Computed values

Crystal & Symmetry & Functional & Result \\
\hline
Rh4Sn3As & Pm & r2SCAN & modulus of rigidity 47 GPa; Young's modulus 127 GPa \\
AgTaWO6 & Pna21 & HSE06 & theoretical lowest direct bandgap 4.04 eV; bandgap calculated with spin–orbit coupling (SOC) 3.93 eV; ρ_calc 6.81 g/cc; energy above the convex hull of competing phases 18 meV/atom \\